Computed values

| Crystal | Space group | Case | Theory | Remark | Result |
|---|---|---|---|---|---|
| triclinic RhPS₄ | No. 2 | - | r²SCAN+SOC | The undoped crystal's own electrons and holes change the coefficient by 10 μV/K or more up to 10¹⁸ per cm³ at 900 K, and the second set's often at heavier doping and lower temperature too. Those values hang on the gap, and on giving electrons and holes the same relaxation time. r2SCAN usually makes a gap too narrow. HSE06 gives these bands a gap of 2.11 eV | undoped Seebeck coefficient (900 K) 7 μV/K |
| monoclinic PdLa₄O₇ | No. 12 | holes | HSE06+SOC | - | Seebeck coefficient at 900 K (doping 1e+18 per cm³) 784 μV/K; Seebeck coefficient at 900 K (doping 1e+19 per cm³) 586 μV/K; Seebeck coefficient at 900 K (doping 1e+20 per cm³) 388 μV/K; Seebeck coefficient at 900 K (doping 1e+21 per cm³) 192 μV/K |
| monoclinic Al₂Mg₂CaN₄ | No. 8 | at a temperature of 300 K | r2SCAN | - | lattice thermal conductivity (a) 10 W/(m K); lattice thermal conductivity (b) 18 W/(m K); lattice thermal conductivity (c) 10 W/(m K) |
| rhombohedral ordered Mg₀.₅Hg₀.₅Te | No. 160 | - | r²SCAN+rVV10 | - | highest phonon frequency 271 cm-1; highest longitudinal phonon frequency at gamma 271 cm-1; mean phonon frequency 122 cm-1; Debye temperature of the mean phonon frequency 234 K; widest phonon gap 92 cm-1; zero point energy 22.6 meV/atom |
| tetragonal Ga₂Ni | No. 139 | - | r2SCAN | - | resistivity rise at 300 K 0.36 % per K; resistivity at 77 K 1.6 μΩ cm; resistivity of 8nm wire along best of three axes at 300 K 17 μΩ cm; current weighted mean free path at 300 K 11 nm; Drude lifetime at 300 K 11 fs; electronic thermal conductivity by Wiedemann Franz at 300 K 76 W/(m K) |
| triclinic TaMnO₃F | No. 2 | - | r²SCAN+U and HSE06 | - | static permittivity 17.5 |
| RhAsSe | P213 | - | r²SCAN+SOC | The undoped crystal's own electrons and holes change the coefficient by 10 μV/K or more up to 10¹⁸ per cm³ at 900 K, and the second set's often at heavier doping and lower temperature too. Those values hang on the gap, and on giving electrons and holes the same relaxation time. r2SCAN usually makes a gap too narrow. HSE06 gives these bands a gap of 1.47 eV | undoped conductivity over relaxation time (600 K) 0.00078 ×10¹⁸ per Ω m s; undoped conductivity over relaxation time (900 K) 0.046 ×10¹⁸ per Ω m s |
| columbite-type magnesium metavanadate | - | at a temperature of 300 K | r2SCAN | - | frequency below which heat is carried in 100 nm grains (50%) 103 cm-1; frequency below which heat is carried in 100 nm grains (90%) 299 cm-1 |